DFT results

Within DFT (r2SCAN), Si (Fd-3m) (under uniaxial tension along [100], all other stress components relaxed) is found to have a length of the most stretched Si–Si bond at 27.5% tensile strain of 2.525 Å, a length of the most stretched Si–Si bond at 30% tensile strain of 2.535 Å and a length of the most stretched Si–Si bond at 32.5% tensile strain of 2.534 Å.